Calculated properties

r2SCAN+rVV10 predicts that Hf$_{2}$ZrTiS$_{4}$Se$_{4}$ (space group C2/m, monoclinic) (remark: doubtful: it includes the strain energy of another functional's geometry) has a formation energy of -1.64 eV/atom.
PET-OMat-S (machine-learned potential) gives RbMgAsBr$_{6}$ (space group P312, trigonal) a formation energy of -1.24 eV/atom.
MS2 predicts that SrBaSeTe (space group R3m) (remark: doubtful: it includes the strain energy of another functional's geometry) has a formation energy of -2.03 eV/atom.
SCAN gives zirconium tungsten aluminum carbide (Zr$_{3}$W$_{2}$AlC$_{2}$) (space group P3m1, trigonal) a formation energy of -0.23 eV/atom.
LDA gives InGeGaTe$_{3}$ (space group P3m1, trigonal) (remark: doubtful: it includes the strain energy of another functional's geometry) a formation energy of -0.16 eV/atom.
PET-MAD-S 1.6 (machine-learned potential) predicts that radium zinc fluoride (Ra$_{2}$ZnF$_{6}$) (space group P$\bar{3}$m1, trigonal) has a formation energy of -3.70 eV/atom.
r²SCAN gives Sr$_{2}$Au$_{4}$ZnAgAl$_{4}$ (space group C2/m, monoclinic) a formation energy of -0.55 eV/atom.
MS1 gives AlB3P2Sb2 (space group Cmm2) a formation energy of 0.15 eV/atom.